{"compound": "adsorbate-free β-Si3N4(0001)", "system": "surface Si atom (bonded to 3 N, and to Si of the adsorbate; 0.1 Å below the adsorbate-free surface's top heavy atom) beside the adsorbed product of the step SiCl3* → SiCl2* + Cl* (earlier: Si2Cl6 dissociates at its bond to SiCl3; SiCl3 = trichlorosilyl), θ = 0.67 nm⁻²", "method": "HSE06 ΔSCF on r2SCAN+rVV10 geometries", "remark": "its lab check passed, but had no case like this; the surface is metastable, as it has a lower form; the product may have lower forms", "binding energy Eb of the silicon 2p3/2 level with respect to the vacuum level of the surface without adsorbates (calibrated to one measured line) [eV]": 107.15, "Si 2p3/2 relative binding energy (substrate line set to zero) [eV]": 0.34}
{"compound": "reaction 1/4 [CuCl]4(g) + 1/2 H2(g) → Cu(s) + HCl(g)", "method": "CCSD(T) with measured sublimation enthalpies", "reaction enthalpy at 298 K [eV]": 0.22}
{"compound": "aqueous reaction of the HF2⁻ ion with MoO2(OH)-NHMoO2OH (a model cluster for the oxidised surface of molybdenum nitride) that breaks the Mo–N bond", "system": "3 extra explicit H2O, [etchant] = 1 M, incoming ligand coordinates to the metal first", "method": "ωB97M-V/SMD//B3LYP-D4", "remark": "this method missed its lab check; includes the metal's uptake of water; the metal may hold too few waters; forms with a further bridge, which can be much lower, were left out", "ΔG of the reactant complex vs. separated reactants (25 °C) [kJ/mol]": -34.1, "free energy of the Mo–F bond-forming transition state TS1 relative to the isolated reactants at 25 °C [kJ/mol]": -13.2, "intermediate free energy referenced to the free reactants (bond not yet broken, entering group other than water bonded to the metal, 25 °C) [kJ/mol]": -32.5, "Gibbs energy of the Mo–N cleavage transition state (TS2) at 25 °C measured from the reactants at infinite separation [kJ/mol]": -26.7, "Gibbs energy ΔG of the post-reactive complex relative to the reactants at infinite separation (25 °C) [kJ/mol]": -107.8}
{"compound": "zinc blende gallium monoarsenide", "space_group": "F-43m", "system": "substitutional Mo on the Ga site, spin state with total moment 2 μB for defect charge +1 and 1 μB for defect charge 0", "method": "DD-r2SCAN", "remark": "the spin is unsure; such values missed their lab check", "Franck–Condon energy EFC in final charge state +1, from the ground-state geometry of initial charge state 0 [eV]": 0.07, "Huang–Rhys factor S for relaxation in charge state +1 from the geometry of charge state 0": 3.3, "effective phonon frequency ħΩ for charge state +1 in the +1/0 configuration coordinate diagram [meV]": 20, "Franck–Condon energy EFC in final charge state 0, from the ground-state geometry of initial charge state +1 [eV]": 0.07, "Huang–Rhys factor S for relaxation in charge state 0 from the geometry of charge state +1": 3.3, "effective phonon frequency ħΩ for charge state 0 in the +1/0 configuration coordinate diagram [meV]": 20}
{"compound": "β-ZrF4(100) decorated with a single ZrF4 unit", "system": "reaction Zr* + F* + SiI4(g) → ZrI* + SiFI3(g) at the added Zr atom (originally bonded to 6 F), 1.54 nm² slab cell", "method": "HSE06-D3(BJ)//r2SCAN+rVV10", "remark": "not checked against measurements", "reaction energy ΔE for taking up the ligand [eV]": -0.25}
{"compound": "wurtzite aluminium nitride", "system": "pair made of a N interstitial and a N interstitial, charge +1, C1 symmetry, local vibrational mode: the highest of 3, shared by the defect's N and N", "method": "RPBE at r2SCAN's lattice", "harmonic vibrational frequency [1/cm]": 1265}
{"compound": "hydroxylated (010) face of beta-Ga2O3 bearing 5.8 terminal and 5.8 bridging OH groups per square nanometer", "system": "N atom (in C8H26HfN4; bonded to H, 2 C and Hf; donating an H bond to O; one of 2 alike) of reacted Hf(NMe2)4 (turned into C8H26HfN4 (with H2 from the slab, on O)), θ = 0.73 nm⁻²", "method": "PBEsol ΔSCF on r2SCAN+rVV10 geometries", "remark": "not checked against measurements; other products may be lower", "core-level shift (CLS) of N 1s referenced to the N atom with 2 C and one Hf as nearest neighbors in an isolated Hf(NMe2)4 molecule [eV]": 1.54}
{"compound": "wurtzite gallium mononitride", "space_group": "P6_3mc", "system": "pair made of substitutional Ca on the Ga site and a Ga-site vacancy, spin state with total moment 2 μB for defect charge -2 and 1 μB for defect charge -3", "method": "HISS", "remark": "one charge is never the lowest (negative U); the pair isn't bound at some charges; such values missed their lab check", "Franck–Condon energy EFC in final charge state -2, from the ground-state geometry of initial charge state -3 [eV]": 0.69, "Huang–Rhys factor S for relaxation in charge state -2 from the geometry of charge state -3": 16, "effective phonon frequency ħΩ for charge state -2 in the -2/-3 configuration coordinate diagram [meV]": 38, "Franck–Condon energy EFC in final charge state -3, from the ground-state geometry of initial charge state -2 [eV]": 0.73, "Huang–Rhys factor S for relaxation in charge state -3 from the geometry of charge state -2": 16, "effective phonon frequency ħΩ for charge state -3 in the -2/-3 configuration coordinate diagram [meV]": 41}
{"compound": "amorphous indium zinc oxide with an atomic In:Zn ratio of 2:1", "system": "In atom (bonded to 6 O; 3.37 Å from the defect) at an O vacancy (charge +2; the missing O was bonded to 3 In and 1 Zn; nearest metals In at 2.0 Å, Zn at 2.4 Å, In at 2.5 Å, In at 2.6 Å and Zn at 3.2 Å)", "method": "r2SCAN", "remark": "not checked against measurements; a learned potential made the glass; without the cell's charged background, about 0.2 eV higher per unit of positive charge; with the core hole its sign may differ", "initial-state chemical shift of the In 1s binding energy from its mean in the defect-free film [eV]": 0.05, "initial-state In 1s core-level binding energy shift relative to the same atom in the defect-free structure [eV]": 0.18}
{"compound": "interstitial H in amorphous Ga-Zn oxide (Ga:Zn = 1:2)", "system": "mean over samples", "method": "HISS + transition-state theory with r2SCAN prefactors", "remark": "a learned potential made the glass; the activation energy is too high, to judge by measurements", "log D (base 10, D in cm²/s) for the +1 charge state at 100 °C": -20.4, "log D (base 10, D in cm²/s) for the +1 charge state at 200 °C": -16.4, "log D (base 10, D in cm²/s) for the +1 charge state at 300 °C": -13.7, "log D (base 10, D in cm²/s) for the +1 charge state at 400 °C": -11.9}
{"compound": "Ga vacancy-H complex in the near-interface region of SiO2 on polar faces of GaN", "system": "at a depth of 3.3 Å in GaN, measured from interface 1 between its Ga face (0001) and SiO2", "method": "TASK", "remark": "one site in one model; a metastable level in HSE06; the defect moves or rebonds away from this site; the same calculation in HSE06 missed its lab check", "defect transition level (+3/+2) above EV of GaN [eV]": 0.26}
{"compound": "SiO2 on Si(001)", "system": "Si dangling bond (backed by three Si, a centre of the Pb family) near the interface, 0.9 Å into the Si from interface 1, total charge -1, reaction: Si-H + H in a bond of the channel → bare Si + H2", "method": "r2SCAN + harmonic transition-state theory", "remark": "one path at one site in one model; the bonds that change differ from those named; the reactants have a lower arrangement; only H's modes are counted, with one too many at the saddle; no tunnelling; the same calculation in HSE06 missed its lab check", "deuterium kinetic isotope effect (kH/kD) on the forward rate constant at 125 °C": 1.8, "deuterium kinetic isotope effect (kH/kD) on the forward rate constant at 400 °C": 1.4}
{"compound": "missing O atom with S added, near the boundary of amorphous HfO2 on amorphous InGa3Zn2O8", "system": "d_int = 0.2 Å (in a-HfO2, from interface #1)", "method": "r2SCAN", "remark": "one site in one model; a metastable level in HSE06; the glass itself may hold the carrier; the passivant doesn't stay bonded at the defect; the defect moves or rebonds away from this site; includes a wider rearrangement of the stack; the same calculation in HSE06 missed its lab check", "thermodynamic transition level ε(+5/+4) relative to the valence band maximum of amorphous InGa3Zn2O8 [eV]": 1.03}
{"compound": "reaction SiHI3* → SiI3* + H* on Si-terminated ZrSi2(021) (axes c < a < b)", "method": "rev-vdW-DF2", "remark": "not checked against measurements", "reaction energy at infinite separation of the adsorbed species [eV]": -1.30}
{"compound": "the gas-phase dissociative electron attachment e⁻ + Mg(OH)(acac) → Mg(acac) + OH⁻", "system": "acac: acetylacetonato", "method": "PBE0-D3(BJ)//ωB97X-D3(BJ)", "remark": "not checked against measurements", "thermochemical threshold at 0 K [eV]": 3.08}
{"compound": "amorphous gallium zinc oxide with an atomic Ga:Zn ratio of 2:1", "system": "O atom (neighbours Ga at 1.84 Å (which has 4 O), Ga at 1.94 Å (5 O), Zn at 2.03 Å (5 O), Zn at 2.15 Å (5 O)), sample 2, generated by quenching, no defect introduced, smeared by 1 eV, energy axis anchored to the peak position measured for ZnO", "method": "LAK with a full core hole on r2SCAN geometries", "remark": "not checked against measurements; a learned potential made the glass", "peak absorption cross section at the oxygen K edge (1st peak out of 3) [Mb]": 1.16, "O K-edge XANES peak height (absolute cross section, 2nd of 3 peaks) [Mb]": 0.85, "absolute height of the 3rd of 3 oxygen K-edge absorption peaks [Mb]": 0.68}
{"compound": "Mn diffusion along the coincidence interface of Cu(111) with two sheets of 2H-MoS2", "system": "19:12 coincidence cell, rotation angle 6.6°, MoS2 strained by -0.2% and -0.2%", "method": "rev-vdW-DF2", "remark": "the same calculation in r2SCAN missed its lab check; an idealized interface", "Q along [-101] (formation + migration) [eV]": 1.28, "Q along [1-21] (formation + migration) [eV]": 1.28, "activation energy in the easiest direction minus the bulk value [eV]": -0.52, "ΔQ + E_seg for the direction of lowest activation energy, with ΔQ = Qgb − Q_bulk [eV]": -0.57}
{"compound": "interstitial O in amorphous In-Ga-Zn oxide (In:Ga:Zn = 2:3:1)", "method": "HSE06 (relaxed in HSE06)", "remark": "a learned potential made the glass; not checked against measurements, and a related check on crystals missed", "SD of the effective U over sites [eV]": 0.42}
{"compound": "gas-phase ion-pair formation e⁻ + MoCl5(OSiMe3) → MoCl5⁻ + OSiMe3⁺ (rearranged) + e⁻", "method": "r2SCAN-D4//ωB97X-D3(BJ)", "remark": "not checked against measurements", "thermochemical threshold at 0 K [eV]": 5.01}
{"compound": "the aqueous conversion of [TiCl(OH)2(H2O)3] (octahedral, doublet) to [TiCl(OH)2(H2O)2] (trigonal bipyramidal, doublet)", "system": "balanced by liquid water", "method": "LC-ωPBE-D3(BJ)/SMD//B3LYP-D4 with no outer waters", "remark": "not checked against measurements", "standard ΔG at 25 °C [kJ/mol]": -3.7}
{"compound": "non-crystalline In–Ga–Zn oxide with [In]:[Ga]:[Zn] = 10:1:1", "system": "In atom (bonded to 5 O; 3.70 Å from the defect) at an O vacancy holding one H (charge +1; as H on metal; the missing O was bonded to 3 In and 1 Ga; nearest metals Ga at 1.9 Å, In at 2.3 Å, In at 2.5 Å, In at 2.8 Å and In at 3.5 Å)", "method": "r2SCAN", "remark": "such values missed their lab check, which had only other elements; a learned potential made the glass", "quadrupole coupling constant C_Q of ¹¹⁵In [MHz]": 180, "quadrupole asymmetry parameter η": 0.33}
{"compound": "aqueous cleavage of the Sn-O bond of Sn(CH3)(OH)2-OSn(OH)2CH3 (a cluster model of a tin-oxo resist) by oxalic acid", "system": "3 extra explicit H2O, [etchant] = 1 M, incoming ligand coordinates to the metal first", "method": "LC-ωPBE-D3(BJ)/SMD//B3LYP-D4", "remark": "this method missed its lab check; the vibrations don't confirm a saddle; includes the metal's uptake of water; the metal may hold too few waters; forms with a further bridge, which can be much lower, were left out", "ΔG‡(TS2) with respect to the separated reactants for Sn–O bond formation at 25 °C [kJ/mol]": -37.2}
{"compound": "gaseous AsH2(CF3)", "system": "name: (trifluoromethyl)arsine", "method": "binary-encounter-Bethe (BEB) theory on G0W0 levels//ωB97X-D3(BJ)", "remark": "not checked against measurements", "100 eV total electron ionisation (EI) cross-section [Å²]": 9.14, "200 eV total electron ionisation (EI) cross-section [Å²]": 7.85, "500 eV total electron ionisation (EI) cross-section [Å²]": 4.94, "1000 eV total electron ionisation (EI) cross-section [Å²]": 3.09}
{"compound": "Ge (germanium)", "space_group": "Fd-3m", "system": "cobalt on the germanium site at the undissociated screw dislocation, Burgers vector 1/2⟨110⟩, line along ⟨110⟩, core structure: glide set, reconstructed with a double period, one defect per 16.1 Å of line", "method": "HSE06 on r2SCAN geometries", "remark": "not checked against measurements; an electronic state is unsure", "most stable charge state at the dislocation core with the Fermi level 48% of the way up the gap [e]": -1, "most stable charge state in the bulk with the Fermi level 48% of the way up the gap [e]": -2, "(0/-1) transition level above the bulk valence band maximum for the defect at the dislocation core [eV]": 0.20, "charge transition level ε(0/-1) in the bulk, relative to the VBM [eV]": 0.11, "charge transition level ε(-1/-2) in the bulk, relative to the VBM [eV]": 0.25}